gaseous Cr(C2H4)(CO)4, name: tetracarbonyl(ethylene)chromium | r2SCAN-D4//ωB97X-D3(BJ) (remark: not checked against measurements; this method's vertical and adiabatic electronic energies are in an impossible order, so at least one is poor) | ionization energy without geometry relaxation 8.03 eV
reaction MoO2Br2(g) + 5 SiH2I2(g) → MoSi2(s) + SiBr2(g) + 2 SiO(g) + 5/2 H2(g) + 5 HI(g) + 5 I(g) | ωB97M-V with measured sublimation enthalpies and rev-vdW-DF2's formation energy of the solid (remark: this method missed its lab check) | reaction enthalpy at 298 K 11.19 eV
hydroxylated ZrO2(-111) (monoclinic) with 2.3 terminal OH, 2.3 bridging OH and 2.3 H2O per square nanometre, reaction O-H* + ZrCp(NMe2)3 → O-Zr(C5H5)(NMe2)2* + HNMe2 (first ligand exchange), slab model with a 1.33 nm² lateral cell | HSE06-D3(BJ)//r2SCAN+rVV10 (remark: not checked against measurements; includes a rearrangement after desorption) | desorption energy of the gaseous product -0.37 eV
an extra Ni atom in amorphous La2O3, charge +2, mean over cells' lowest sites | r2SCAN (remark: a learned potential made the glass) | net Bader charge of Ni 1.05 e | total spin magnetic moment 1.3 μB
trisilylamine adsorbed on bare AlN(10-10), coverage 1.08 per nm², intact | RPBE-D3//r2SCAN+rVV10 (remark: not checked against measurements; at best metastable, as a reacted form is lower in r2SCAN+rVV10) | electronic adsorption energy ΔE_ads, exothermic negative -1.22 eV
α-cristobalite SiO2(101) with 4.9 single silanols per nm², reaction O-Zr(NEtMe)3* + O3 → O-Zr(NEtMe)2(NMeCHMe-OOOH)* (oxidant's insertion; following O-H* + Zr(NEtMe)4 → O-Zr(NEtMe)3* + HNEtMe; the grafted Zr is bonded to one O and one OH of the surface), 1.63 nm² cell | r2SCAN+rVV10 | ZPE(TS) − ZPE(separated reactants) -0.07 eV | ΔE_ZPE of the product state, referenced to the separated reactants 0.10 eV
bare (111)-oriented palladium surface, Cl atom (in Cl2Si; bonded to Si; one of 2 alike) of reacted SiH2Cl2 (split into Cl2Si (on Pd) and 2 × H (on Pd)), coverage = 0.95/nm2 | PBEsol ΔSCF on r2SCAN+rVV10 geometries (remark: its lab check passed, but had no case like this; other products may be lower) | Cl 2p3/2 binding energy (referenced to the Fermi level, calibrated to one measured line) 198.61 eV
diamond cubic Si (Fd-3m), Zn on Si's site next to interstitial Cr, charge -1, spin 5/2, about C3v symmetry, nucleus: Si with 4 Si at 2.36 to 2.41 Å and 1 Cr at 2.77 Å, 2.77 Å from the atom with the most spin, mean of 3 alike | HSE06 (remark: the isotropic part lacks core polarization) | ²⁹Si principal hyperfine coupling constant (smallest in magnitude) -1.03 MHz | median-magnitude eigenvalue of A(²⁹Si) 2.51 MHz | ²⁹Si A-tensor eigenvalue of greatest magnitude 3.02 MHz
Ga-Zn-O in the amorphous phase (Ga:Zn at. ratio 1:1), O atom (bonded to 1 Ga and 2 Zn; 3.72 Å from the defect) at interstitial H (charge -1; as a hydroxyl; nearest metals Zn at 2.3 Å, Zn at 2.5 Å, Zn at 2.6 Å, Zn at 2.6 Å and Ga at 2.8 Å) | HSE06 on r2SCAN geometries (remark: such values missed their lab check; a learned potential made the glass; metals trap two of the electrons) | ¹⁷O C_Q 4.67 MHz
elementary step H2* → 2H* on Ru(0001) in the presence of 5.9 C2H5* per nm², slab area 1.02 × 10⁻¹⁴ cm² per cell | r2SCAN+rVV10//rev-vdW-DF2 (remark: the same calculation in rev-vdW-DF2 missed its lab check on clean surfaces' barriers; any barrier to entering the layer is left out; no saddle, as the path falls straight to the products; the top lies below the separated reactants or products) | E_max of the proposed path vs. gas-phase reactant -0.25 eV
6-cation-layer free-standing (10-10) slab of hexagonal wurtzite AlN (P63mc), 1 Lu_Al in a bare 3×2 cell of 92 Å², dopants in the innermost layers | one-shot HSE06 on r2SCAN+rVV10 orbitals and geometries (remark: not checked against measurements; the k-mesh can miss a band edge; 4f levels left out) | ionization potential (IP) at the face with the higher vacuum level 6.46 eV | IE (lower-E_vac face) 6.39 eV | χ (face with higher E_vac) 2.52 eV | electron affinity Eea of the termination with the lower vacuum energy 2.45 eV | calculated electronic band gap (counting any surface states) 3.94 eV
Mo3Al (No. 223), unsupported nanowire of diameter 0.97 nm with its axis along [100], made, 24 atoms per unit cell, composition Al6Mo18 | r2SCAN (remark: this method missed its lab check on elements' work functions; magnetic here, unlike the bulk, perhaps spuriously) | Φ 4.21 eV
clean (100) facet of ZrN, ordered monolayer of the carboxylic acid C5H10O2 (R-COOH → RCOO* + ½ H2, R = butyl), packing density 3.18 molecules/nm², 1 per supercell | optB88-vdW on rev-vdW-DF2 geometries (remark: this kind of calculation missed its lab check; such changes were mostly too negative; noisy by about 0.05 eV) | work function shift ΔΦ on coating 0.13 eV
reaction AlCpCl* → AlCl* + (Cp)* on Al/Rh-terminated RhAl(110) | harmonic transition-state theory on r2SCAN+rVV10//rev-vdW-DF2 (remark: the same calculation in rev-vdW-DF2 missed its lab check on barriers; an adsorbate's ring lies on the surface, and has nearly left its metal) | log10 k_fwd (s⁻¹) at 200 °C 9.6 | log10 k_fwd (s⁻¹) at 300 °C 10.3 | log10 k_fwd (s⁻¹) at 400 °C 10.8
activated complex through which HfF4 and SiCl4 exchange ligands in the gas phase to form HfClF3 and SiCl3F, singlet PES | ωB97X-D3(BJ) | imaginary frequency ν‡ (absolute value) 62 cm-1 | Hf–Cl bond length (additional bond between the reactants) 2.80 Å | MBO of the extra Hf–Cl bond between the two reactants 0.28 | Hirshfeld partial charge summed over the first reactant's atoms -0.12 e
α-Al2O3(0001) slab with O exchanged for 2 F at a density of 0.7 per nm², starting from the clean surface, recoil ejection of F from the surface, F knocked outward at 0° to the surface normal, starting 2.33 Å below the highest atom, 3 F-Al bonds to the substrate, 1.37 nm² supercell at 0 K | r2SCAN (remark: on a coarse k-mesh that may miss the band edges) | calculated initial band gap of the slab (before the kick) 5.28 eV